Computed values

crystal, symmetry, method, result
BiH₄Cl, "P2₁/m, no. 11", r²SCAN+rVV10, shortest H–H bond length 0.75 Å; minimum bismuth–chlorine bond distance d_min 2.72 Å
La₂AgZn₄Al₃, "P4̄m2, no. 115", r2SCAN, ρλ product along the least favorable axis 21.3 ×10⁻¹⁶ Ω m²
Cr₈O₂₁, "P1̄, no. 2", r²SCAN+U, spacing between the uppermost valence band and the next one of like spin 0.01 eV
Cs₃TlCa₂Cl₉, "P3̄m1, no. 164", r²SCAN+rVV10, cell volume per atom 31.8 Å³/atom